First-principles data

We ran transition-state theory on HSE06-D3(BJ)//r²SCAN+rVV10 (no better than guessing on published processes) on the initial uptake of tricarbonyl(trimethylenemethane)ruthenium after the inhibitor aniline (100 Pa; a full layer wherever it stays) on OH-terminated Cu2O(100) (5.6 bridging groups per nm², a model for native Cu oxide) relative to OH-terminated amorphous SiO2 (4.1 groups per nm²) (precursor supplied at 10 Pa) (remark: r2SCAN+rVV10 missed its lab check on sticking probabilities; first steps on ideal surfaces, not a film's selectivity; one patch of a glass that a learned potential made; the limits are for a further step that takes 1 s or no time; the reference surface relaxed to a lower form; the slab has a lower form; this approach missed its lab check on selectivity; uptake on oxidised Cu may be too low) and found that its lower-bound estimate of the decadic logarithm of the uptake-rate ratio of oxidised Cu to SiO2 at 250 °C is -36.9, its lower-bound estimate of the decadic logarithm of the uptake-rate ratio of oxidised Cu to SiO2 at 350 °C is -30.8, its upper limit of the common logarithm of the ratio of the uptake rate on oxidized copper to that on SiO2 at 250 °C is -34.6 and its upper limit of the common logarithm of the ratio of the uptake rate on oxidized copper to that on SiO2 at 350 °C is -26.9.